{"compound": "Ba3Fe2TeO9", "space_group": "P63mc, hexagonal", "method": "Boltzmann equation in r2SCAN+U", "remark": "without scattering by spins", "ratio of the best direction's lattice thermal conductivity to the worst's at 300 K by the Boltzmann equation in r2SCAN+U": 1.01, "lattice thermal conductivity in its worst direction at 300 K by the Boltzmann equation in r2SCAN+U [W/(m K)]": 2.59, "mean lattice thermal conductivity in r2SCAN+U at 300 K [W/(m K)]": 2.60}
{"compound": "ordered ZnTe0.8Se0.2", "space_group": "I-4, tetragonal", "method": "G0W0 with spin-orbit coupling", "calculated band gap [eV]": 2.18}
{"compound": "CuCrO4", "space_group": "P-1", "system": "temperature: 300, grain: 20", "method": "Boltzmann equation in PET-OMat, on a structure that the potential relaxed and DFT didn't", "mean width of the phonons, as a share of their frequency, at 300 K by the Boltzmann equation in a learned potential [%]": 4.10, "share of the lattice thermal conductivity that is tunnelling between modes at 300 K by the Boltzmann equation in a learned potential [%]": 10.64, "share of the heat-carrying phonons' scattering that is by four-phonon collisions at 300 K by the Boltzmann equation in a learned potential [%]": 19.6, "free path beyond which half of the heat is carried at 300 K by the Boltzmann equation in a learned potential [nm]": 16.4}
{"compound": "BaSiTeO6", "space_group": "P312, trigonal", "method": "HSE06", "net moment [μB/atom]": 0.00}
{"compound": "CsCaInO3", "space_group": "Cmcm", "method": "r2SCAN", "energy of formation [eV/atom]": -2.05}
{"compound": "Sc3Te2S2", "space_group": "C2/m, monoclinic", "method": "r2SCAN", "spin polarisation of the current, negative for the minority spin [%]": 0.00, "lowest plasma frequency of any direction [eV]": 2.16, "highest plasma frequency of any direction [eV]": 3.56, "resistivity times mean free path [10⁻¹⁶ Ω m²]": 31.9, "resistivity times mean free path, along the best axis [10⁻¹⁶ Ω m²]": 19.9, "resistivity times mean free path, along the worst axis [10⁻¹⁶ Ω m²]": 51.4}
{"compound": "BeCdSn2As4", "space_group": "I-42m, tetragonal", "system": "temperature: 300, mass of: As, mass: 121.8", "method": "Boltzmann equation in r2SCAN+rVV10, with As's mass set to 121.8", "mean lattice thermal conductivity at 300 K by the Boltzmann equation in r2SCAN, with one element's mass changed [W/(m K)]": 13.38, "lattice thermal conductivity in its best direction at 300 K by the Boltzmann equation in r2SCAN, with one element's mass changed [W/(m K)]": 14.09, "lattice thermal conductivity in its worst direction at 300 K by the Boltzmann equation in r2SCAN, with one element's mass changed [W/(m K)]": 11.95, "ratio of the best direction's lattice thermal conductivity to the worst's at 300 K by the Boltzmann equation in r2SCAN, with one element's mass changed": 1.18, "mean lattice thermal conductivity with one isotope of each element at 300 K by the Boltzmann equation in r2SCAN, with one element's mass changed [W/(m K)]": 13.60, "mean width of the phonons, as a share of their frequency, at 300 K by the Boltzmann equation in r2SCAN, with one element's mass changed [%]": 0.66}
{"compound": "Ca4SiN4", "space_group": "P21/c, monoclinic", "system": "(001) surface", "method": "r2SCAN", "ionization energy [eV]": 2.02}